DFT results

When BiAlTe [Pnma] is calculated with PBEsol+D3, the median energy of the optical transitions is 3.106 eV.

When In2Ca6O [Fm-3m] is calculated with vdW-DF3-opt1, the volume is 26.3 Å³/atom.

When Cu5PtNi5W [Cm] (at a pressure of 2.5 GPa) is calculated with r²SCAN, the density of states within about 0.4 eV of the Fermi level is 0.570 states/eV per atom.

We ran r²SCAN on Ni2Rh2Al5Si3 [Fmm2] and found that its calculated band gap is 0.00 eV.